{"compound": "ZrHg2", "space_group": "P4/mmm", "method": "r2SCAN", "net spin moment [μ_B/atom]": 0.00}
{"compound": "Li11Zr24N36", "space_group": "Pmmm", "method": "r2SCAN", "net spin moment [μ_B/atom]": 0.00}